{"formula": "V₂O₅", "sg": "C2/m, no. 12", "case": "two-dimensional crystal, 1-layer-thick film", "measured": "V2O5 (Pmmn): electron affinity = 6.46 eV", "xc": "r2SCAN", "E_vac − E_CBM [eV]": 6.72}
{"formula": "Ca₂AlBiO₆ (010) surface", "sg": "P2₁/c, no. 14", "case": "11.1 Å thick layer", "xc": "LDA", "E_vac − E_CBM [eV]": 5.57}
{"formula": "K₂NaGaAs₂", "case": "(010)-oriented slab, approximately 7 Å thick, with Rb on the outermost K sites", "xc": "PBEsol", "E_vac − E_CBM [eV]": 1.27}
{"formula": "ordered Mg₀.₄Zn₀.₆S (100) surface", "sg": "I-4m2, no. 119", "case": "7.7 Å thick layer", "xc": "HSE06", "E_vac − E_CBM [eV]": 3.12}
{"formula": "ordered CdSe₀.₆Te₀.₄ (100) surface", "sg": "I-4m2, no. 119", "case": "8.8 Å thick layer", "xc": "r2SCAN", "E_vac − E_CBM [eV]": 4.06}
{"formula": "KLi2F3", "sg": "I4/mmm", "case": "(100) surface, 3.8 Å film", "xc": "r²SCAN+D3(BJ)", "E_vac − E_CBM [eV]": 0.68}
{"formula": "SrTaF7", "sg": "P21/m", "case": "(010) surface, 10.8 Å film", "xc": "MS-PBEl", "E_vac − E_CBM [eV]": 3.62}
{"formula": "BiAlTe₃ (010) surface", "sg": "P2₁/m, no. 11", "case": "16.6 Å thick layer", "xc": "MS0", "E_vac − E_CBM [eV]": 4.20}
{"formula": "GeO2", "sg": "C2/m", "case": "(110) surface, 11.3 Å film", "xc": "r²SCAN+rVV10", "E_vac − E_CBM [eV]": 5.14}
{"formula": "Ga₃BN₃P (11-20) surface", "sg": "P3m1, no. 156", "case": "4.8 Å thick layer", "xc": "r2SCAN", "E_vac − E_CBM [eV]": 4.17}
{"formula": "La₂OSe₂ (110) surface", "sg": "Cmc2₁, no. 36", "case": "4.0 Å thick layer", "xc": "PBEsol", "E_vac − E_CBM [eV]": 2.66}
{"formula": "ScBiO₃ (100) surface", "sg": "Pnma, no. 62", "case": "8.8 Å thick layer", "xc": "r²SCAN+D3(BJ)", "E_vac − E_CBM [eV]": 3.18}
{"formula": "In₂AlSb₃ (010) surface", "sg": "Imm2, no. 44", "case": "20.3 Å thick layer", "xc": "r2SCAN", "E_vac − E_CBM [eV]": 3.84}
{"formula": "ordered AlP₀.₄As₀.₆ (100) surface", "sg": "C2, no. 5", "case": "13.3 Å thick layer", "xc": "r2SCAN", "E_vac − E_CBM [eV]": 4.53}
{"formula": "MgSO₄ (110) surface", "sg": "I4₁/amd, no. 141", "case": "9.3 Å thick layer", "xc": "PBEsol", "E_vac − E_CBM [eV]": 2.77}
{"formula": "CoVO4", "sg": "C2/m", "case": "(100) surface, 11.0 Å film", "xc": "BEEF-vdW", "E_vac − E_CBM [eV]": 7.65}
{"formula": "ordered Sn₀.₂₅Ge₀.₇₅ (100) surface", "sg": "C2, no. 5", "case": "H-terminated 10.4 Å slab", "xc": "HSE06", "E_vac − E_CBM [eV]": 3.50}
{"formula": "WSSe", "sg": "Pm, no. 6", "case": "two-dimensional crystal, 1-layer-thick film", "xc": "r²SCAN+D3(BJ)", "E_vac − E_CBM [eV]": 3.80}
{"formula": "ordered Sn₀.₈Ge₀.₂Se (100) surface", "sg": "I4, no. 79", "case": "13.9 Å thick layer", "xc": "HISS", "E_vac − E_CBM [eV]": 3.83}
{"formula": "Cs4BeP2", "sg": "R-3m", "case": "(10-10) surface, 5.2 Å film", "xc": "PBEsol", "remark": "doubtful: two programs disagree under PBEsol", "E_vac − E_CBM [eV]": 1.26}
{"formula": "Li₂ZrO₃ (010) surface", "sg": "Cmmm, no. 65", "case": "9.5 Å thick layer", "xc": "vdW-DF-cx", "E_vac − E_CBM [eV]": 2.36}
{"formula": "PdTl2F6", "sg": "P-3m1", "case": "(10-10) surface, 10.2 Å film", "xc": "r2SCAN", "E_vac − E_CBM [eV]": 4.96}
{"formula": "In₂Se (0001) surface", "sg": "P6₃/mmc, no. 194", "case": "5.6 Å thick layer", "xc": "HSE06", "remark": "doubtful: this k-mesh is coarse for a metal", "E_vac − E_CBM [eV]": 3.36}
{"formula": "NbSe₂Cl₂", "sg": "P-1, no. 2", "case": "two-dimensional crystal, N = 2 layers", "xc": "HSE12", "E_vac − E_CBM [eV]": 3.65}